First-principles data

* surface reaction Rh(CH2CHCH2)3* + O* ⟶ Rh(CH2CHCH2)2(CH2CHCH)* + OH* on the Rh(211) slab: rev-vdW-DF2 C-H distance in the transition state (breaking bond) 1.25 Å, H-O distance in the transition state (forming bond) 1.39 Å, magnitude of the transition state's imaginary frequency (rigid slab) 980 cm-1, net Bader charge on the adsorbate in the transition state -0.78 e, zero-point correction to the forward barrier -0.05 eV
* an isolated pair of neutral Ni and In atoms, lowest electronic state found, positive if the In end is positive: scalar-relativistic r2SCAN dipole moment (2.2 Å apart) 0.20 D
* hydroxylated wurtzite ZnO(0001), with 5.6 bridging OH per nm², reaction O-H* + WF6 → O-WF5* + HF (first ligand exchange), 1.08 nm² cell: rev-vdW-DF2//r2SCAN+rVV10 (remark: r2SCAN+rVV10 missed its lab check on barriers; a higher saddle may lie on the way; the polar slab has an unscreened field) transition-state energy (relative to the separated reactants) -0.87 eV, reverse barrier (from the adsorbed products) 1.11 eV
* *CH3CH(CH3)CH3 → *CH3CH(CH2)CH3 + *H on RuAl(100) (Al-terminated): harmonic transition-state theory on RPBE//rev-vdW-DF2 (remark: the reactant is unbound in this method, so this means little) log10 of the forward rate constant in s⁻¹ (200 °C) -5.2, log10 of the forward rate constant in s⁻¹ (300 °C) -2.3, log10 of the forward rate constant in s⁻¹ (400 °C) -0.2